Calculated properties

An In atom (neighbours O at 2.02, 2.09, 2.13, 2.24, 2.30 and 2.46 Å; nearest metal Ga at 2.98 Å; 3.12 Å from the defect) at interstitial H (charge 0; as H on metal; nearest metals Zn at 1.8 Å, Ga at 2.0 Å, Zn at 2.7 Å, In at 3.1 Å and Ga at 3.1 Å) in a-InGaZnO₄ (cooling rate 270 K/ps) was studied in r2SCAN (remark: a learned potential made the glass; the structure isn't a minimum in HSE06; this method's Ga and In couplings were 30 to 70% too small in two measured radicals; the isotropic part lacks core polarization; this form is never the stable one in HSE06), where its Fermi contact term for ¹¹⁵In equals -29.2 MHz, its smallest-magnitude eigenvalue of the In-115 hyperfine matrix equals -28.6 MHz, its principal ¹¹⁵In hyperfine coupling constant of intermediate magnitude equals -28.9 MHz and its ¹¹⁵In HFCC (largest-magnitude principal component) equals -30.1 MHz.